[DFT (r2SCAN)] MoFeNi2 (I4/mmm): absorption cross section per unit volume of a small sphere in water from 400 to 700 nm = 7.4 μm²/μm³, absorption cross section per unit volume of a small sphere in water from 700 to 1350 nm = 3.6 μm²/μm³
[DFT (r2SCAN)] Ca3Au2Sb (P-3m1): absorption cross section per unit volume of a small sphere in water from 400 to 700 nm = 22 μm²/μm³, absorption cross section per unit volume of a small sphere in water from 700 to 1350 nm = 5.2 μm²/μm³
[DFT (r2SCAN)] Au3GeBi (Imma): absorption cross section per unit volume of a small sphere in water from 400 to 700 nm = 15 μm²/μm³, absorption cross section per unit volume of a small sphere in water from 700 to 1350 nm = 4.1 μm²/μm³
[DFT (r2SCAN)] ordered Sr0.75Ca0.25Al2 (P3m1): absorption cross section per unit volume of a small sphere in water from 400 to 700 nm = 17 μm²/μm³, absorption cross section per unit volume of a small sphere in water from 700 to 1350 nm = 5.0 μm²/μm³